DFT results

r2SCAN+rVV10 on rescaled r2SCAN geometries gives a neutral C monovacancy (VC) in Ti<sub>2</sub>CN (I4<sub>1</sub>/amd) (reconstructed defect, one nitrogen atom vacating its site to become an antisite on the carbon sublattice, elemental reference state for the missing C) (remark: not checked against measurements) a ΔE<sub>f</sub> of 1.33 eV.
r²SCAN predicts that a neutral Si monovacancy (VSi) in RhSi (rhodium silicide) (Pnma) (Δμ_Si = 0 relative to the pure element) (remark: not checked against measurements) has a ΔE<sub>f</sub> of 3.05 eV.
RPBE on rescaled r2SCAN geometries predicts that a neutral Ti monovacancy (VTi) in TiC (titanium monocarbide) (Fm-3m) (reconstructed configuration, off-lattice host C atoms, Ti removed to a reservoir of the pure element) (remark: not checked against measurements) has a ΔE<sub>f</sub> of 5.32 eV.
RPBE on rescaled r2SCAN geometries predicts that a neutral Ti vacancy in Ti2AlN (P63/mmc) (removed Ti referred to the pure element) (remark: not checked against measurements) has a ΔE<sub>f</sub> of 3.25 eV.
r²SCAN predicts that a neutral Ta monovacancy (VTa) in TaN (tantalum mononitride) (P-6m2) (Δμ_Ta = 0 relative to the pure element) (remark: not checked against measurements) has a ΔE<sub>f</sub> of 3.66 eV.
PBEsol on rescaled r2SCAN geometries gives a neutral Au vacancy in AuAl2 (Fm-3m) (removed Au referred to the pure element) (remark: not checked against measurements) a ΔE<sub>f</sub> of 2.85 eV.
r2SCAN+rVV10 on rescaled r2SCAN geometries gives a neutral Ni vacancy in Ni2Si (Pnma) (the lowest of the inequivalent Ni sites, removed Ni referred to the pure element) (remark: not checked against measurements) a ΔE<sub>f</sub> of 1.23 eV.
r²SCAN gives a neutral Ni monovacancy (VNi) in NiSi (nickel monosilicide) (Pnma) (Δμ_Ni = 0 relative to the pure element) (remark: not checked against measurements) a ΔE<sub>f</sub> of 2.09 eV.